| compound | symmetry | system | functional | remark | result |
|---|---|---|---|---|---|
| Ni2HgPb | P-6m2 | - | PET-OMat-S (machine-learned potential) | - | formation energy 0.1 eV/atom |
| MgZnCd4O6 | C2 | - | PBEsol | - | mean distance from Zn to its 4 nearest neighbours 1.984 Å; mean distance from Cd to its 4 nearest neighbours 2.195 Å |
| MgV2O6 | C2/m | neutral H interstitial, 27-atom cell, from the pure elements | LDA | doubtful: it includes the strain energy of another functional's geometry | formation energy -0.4 eV |
| Ti4Sb3 | I-43d | Ga substituting for Sb, 1 in 12 | PBEsol | - | density of states within about 0.4 eV of the Fermi level 0.872 states/eV per atom |
| InGa3Se3S | P3m1 | - | PBE+D3(BJ) | - | formation energy -0.5 eV/atom |
| PbSnSb2 | R3m | (11-20) facet, 8.3 Å thin film | PET-MAD-S 1.6 (machine-learned potential) | - | surface energy 0.2 J/m2 |
| LaAgPbSb | P4/nmm | Zn substituting for Ag, 1 in 8 | PBE | - | density of states within about 0.4 eV of the Fermi level 0.556 states/eV per atom |
| InGaAsSb | R3m | (11-20) surface, 6.6 Å film | PBE | - | ionization energy 4.8 eV |
| 3R-molybdenum(IV) selenide | R3m | 2D slab, 3L | PBE+D3(BJ) | - | mean distance to the nearest neighbour 2.527 Å; height between the outermost atoms 16.04 Å; mean spacing of the layers 6.348 Å |
| iridium(IV) oxide | - | slab cut parallel to the (100) plane, t ≈ 9 Å, outermost O atoms replaced with Se | r2SCAN+SOC | - | density of states within about 0.2 eV of the Fermi level 0.591 states/eV per atom |
| PtPdSi2 | Pmc2_1 | (010) facet, 12.2 Å thin film | PBEsol | doubtful: it includes the strain energy of another functional's geometry | surface energy 2.3 J/m2 |
| SnPbSi4C3Ge3 | Cm | - | PBEsol | - | volume 17 Å³/atom |
| In4GaAs5 | R3m | - | PBEsol | - | lowest optical phonon at the zone centre (negative if imaginary) 31.09 cm⁻¹ |
| strontium pernitride | I4/mmm | neutral Sr vacancy, cell size N_atoms = 24 | PBEsol | - | density of states within about 0.4 eV of the Fermi level 0.510 states/eV per atom |
| Zr6CN5 | C2/m | - | PBEsol | - | density of states within about 0.4 eV of the Fermi level 0.292 states/eV per atom |
| Hf2ZrC3 | P-3m1 | (10-10) facet, 5.7 Å thin film | PBEsol | - | surface energy 4.1 J/m2 |